First-principles data

[DFT-HSE06] ordered ZrNbSn0.5Ge0.5 (Cmcm): incompressibility = 144 GPa
[rVV10] Sn2S3 (C2/m) (remark: doubtful: it relaxed to a cell whose proportions differ from the given one's by over 8%; without LO-TO splitting): ω_max(Γ) = 270 cm^-1
[DFT-HSE06] Cs2NaLi3F6 (C2) (remark: doubtful: it includes the strain energy of another functional's geometry): E_mix (ref. CsNa2F3 and CsLi2F3, both Immm) = 2.518 meV per atom
[DFT-PBEsol] SrMg2AsBi (P3m1): E_f = -0.75 eV atom⁻¹
[DFT-r2SCAN] hexagonal La2O3, [1-100]–[0001] shear strain: +1.8%: lowest q = 0 optical phonon frequency ν_opt (minus sign if imaginary) = 102.0 cm^-1, κl,avg (300 K) = 3.935 W/(m K), κL (⊥ c, 300 K) = 3.973 W/(m K), c-axis κ_lat at room temperature = 3.860 W/(m K), isotopically pure lattice thermal conductivity κ_pure at room temperature, averaged over x, y and z = 3.936 W/(m K)
[DFT-r2SCAN] SrGa4O7 (C2/c), -0.8% uniaxial strain parallel to [001]: strain-induced change in total energy = 0.416 meV per atom, uniaxial stress (tension positive) = -1.170 GPa
[DFT-PBEsol] RbScTe2 (R-3m), -1% uniaxial strain along [1-100] (remark: doubtful): static dielectric constant κ = 16.1
[DFT-PBEsol] La2Co2GeSi (P4mm): electronic DOS in a window of about ±0.2 eV centered on the Fermi energy = 0.545 states/eV per atom, spin polarization near the Fermi level = 33.96 %, shear modulus (VRH average) = 34.32 GPa, VRH Young's modulus = 87.45 GPa, single-crystal elastic constant C11 = 147.5 GPa, single-crystal elastic constant C12 = 41.79 GPa
[DFT-r2SCAN] SrHgSi (P6_3/mmc), +0.8% uniaxial strain parallel to [0001]: unit cell dimension c = 9.067 angstrom, theoretical density = 6.653 g cm⁻³, average nearest-neighbor distance ⟨dNN⟩ = 2.873 angstrom
[DFT-r2SCAN] TiVCo2Sb2 (P-4m2): lowest q = 0 optical phonon frequency ν_opt (minus sign if imaginary) = 94.03 cm^-1
[OFR2] Cu3AgBr4Cl4 (C2/m): electronic DOS in a window of about ±0.4 eV centered on the Fermi energy = 0.410 states/eV per atom, spin polarization near the Fermi level = -31.43 %, maximum site-projected spin moment = 0.501 μB
[DFT-r2SCAN] LiGaC (F-43m) (remark: doubtful: two programs disagree under PBEsol): V/N = 10.1 A^3/atom
[HSEsol] GeS2 (I-42d): calculated band gap = 3.61 eV; vs experiment: GeS2 (amorphous): optical gap = 3.07 eV
[DFT-PBEsol] BaCaIr2Ge6 (Amm2), at 9 GPa: V/N = 18.5 A^3/atom
[DFT-PBEsol] Rb3SbF6 (R3): calculated band gap = 4.37 eV
[DFT-r2SCAN] ordered In0.75Ga0.25 (Pm-3m): E_f = 0.08 eV atom⁻¹